rocksalt LiF, cation–anion Schottky pair
functional: CCSD(T) embedded in RPA+
remark: The program warned of coarse_exchange_mesh
formation energy for well-separated, fully charged defects: 2.35 eV

CsCl-type CsCl, cation–anion Schottky pair
functional: RPA+ on r2SCAN's orbitals
remark: not checked against measurements
formation energy for well-separated, fully charged defects: 1.49 eV

rocksalt LiI, V_I^{0}, neutral charge state, unpaired electrons: 1
functional: r2SCAN
remark: this method missed its lab check
E_f relative to half a free I2 molecule: 3.99 eV

ZrO2, neutral O vacancy (on the site with bonds of Zr 2.05, Zr 2.07, Zr 2.16 Å), monoclinic, charge 0
functional: RPA+ on HSE06's orbitals
remark: this method missed its lab check
E_f relative to half a free O2 molecule: 6.63 eV

Ga2O3, neutral O vacancy (on the site with bonds of Ga 1.87, Ga 2.01, Ga 2.08, Ga 2.08 Å), β-phase, charge 0
functional: RPA+ on r2SCAN's orbitals
remark: this method missed its lab check
E_f relative to half a free O2 molecule: 5.37 eV

fluorite-type ThO2, Frenkel defect on the O sublattice
functional: HSE06
remark: not checked against measurements
formation energy for well-separated, fully charged defects: 4.96 eV

orthorhombic YF3, V_F^{0} (on the site with bonds of Y 2.29, Y 2.30, Y 2.50 Å), neutral charge state, unpaired electrons: 1
functional: CCSD(T) embedded in RPA+
remark: not checked against measurements
E_f relative to half a free F2 molecule: 7.27 eV

hexagonal La2O3, V_O^{0} (on the site with bonds of La 2.73, La 2.73, La 2.73, La 2.73, La 2.73, La 2.73 Å), neutral charge state
functional: RPA+ on HSE06's orbitals
remark: this method missed its lab check
E_f relative to half a free O2 molecule: 6.63 eV

SrTe, Schottky pair, rock-salt
functional: RPA+ on HSE06's orbitals
remark: not checked against measurements
formation energy for well-separated, fully charged defects: 5.12 eV

rocksalt RbBr, V_Br^{0}, neutral charge state, unpaired electrons: 1
functional: CCSD(T) embedded in RPA+
remark: this method missed its lab check
E_f relative to half a free Br2 molecule: 4.67 eV

CaF2, neutral F vacancy, fluorite-type, charge 0, unpaired electrons: 1
functional: HSE06
remark: not checked against measurements
E_f relative to half a free F2 molecule: 6.85 eV

rocksalt KBr, V_Br^{0}, neutral charge state, unpaired electrons: 1
functional: RPA+ on r2SCAN's orbitals
remark: this method missed its lab check
E_f relative to half a free Br2 molecule: 4.61 eV

rocksalt SrO, V_O^{0}, neutral charge state
functional: RPA+ on r2SCAN's orbitals
remark: this method missed its lab check
E_f relative to half a free O2 molecule: 6.79 eV

θ-Al2O3, V_O^{0} (on the site with bonds of Al 1.80, Al 1.94, Al 2.00, Al 2.00 Å), neutral charge state
functional: RPA+ on r2SCAN's orbitals
remark: this method missed its lab check
E_f relative to half a free O2 molecule: 7.34 eV

orthorhombic Si2N2O, V_O^{0}, neutral charge state
functional: CCSD(T) embedded in RPA+
remark: this method missed its lab check
E_f relative to half a free O2 molecule: 6.09 eV

LiCl, Schottky pair, rock-salt
functional: RPA+ on HSE06's orbitals
formation energy for well-separated, fully charged defects: 1.51 eV

CsCl-type CsBr, V_Br^{0}, neutral charge state, unpaired electrons: 1
functional: RPA+ on r2SCAN's orbitals
remark: this method missed its lab check
E_f relative to half a free Br2 molecule: 4.68 eV

rocksalt CaO, cation–anion Schottky pair
functional: HSE06
remark: not checked against measurements
formation energy for well-separated, fully charged defects: 5.71 eV

polar orthorhombic HfO2, V_O^{0} (on the site with bonds of Hf 2.12, Hf 2.14, Hf 2.23, Hf 2.24 Å), neutral charge state
functional: RPA+ on HSE06's orbitals
remark: this method missed its lab check
E_f relative to half a free O2 molecule: 6.73 eV

SrCl2, neutral Cl vacancy, fluorite-type, charge 0, unpaired electrons: 1
functional: RPA+ on r2SCAN's orbitals
remark: this method missed its lab check
E_f relative to half a free Cl2 molecule: 4.99 eV

rocksalt NaBr, V_Br^{0}, neutral charge state, unpaired electrons: 1
functional: CCSD(T) embedded in RPA+
remark: In sodium's salts so few virtual orbitals probably leave it 0.1 to 0.3 eV too low; this method missed its lab check
E_f relative to half a free Br2 molecule: 4.60 eV

rocksalt NaI, V_I^{0}, neutral charge state, unpaired electrons: 1
functional: HSE06
remark: this method missed its lab check
E_f relative to half a free I2 molecule: 3.74 eV

Y3Al5O12, neutral O vacancy, garnet, charge 0
functional: HSE06
remark: this method missed its lab check
E_f relative to half a free O2 molecule: 6.65 eV

rocksalt RbI, V_I^{0}, neutral charge state, unpaired electrons: 1
functional: RPA+ on HSE06's orbitals
remark: this method missed its lab check
E_f relative to half a free I2 molecule: 4.16 eV

fluorite-type SrF2, V_F^{0}, neutral charge state, unpaired electrons: 1
functional: RPA+ on HSE06's orbitals
remark: not checked against measurements
E_f relative to half a free F2 molecule: 7.04 eV

rhombohedral LaAlO3, V_O^{0}, neutral charge state
functional: RPA+ on r2SCAN's orbitals
remark: this method missed its lab check
E_f relative to half a free O2 molecule: 6.89 eV

ordered crystalline InGaZnO4, V_O^{0} (on the site with bonds of Ga 1.94, In 2.21, In 2.21, In 2.23 Å), neutral charge state
functional: CCSD(T) embedded in RPA+
remark: this method missed its lab check
E_f relative to half a free O2 molecule: 5.24 eV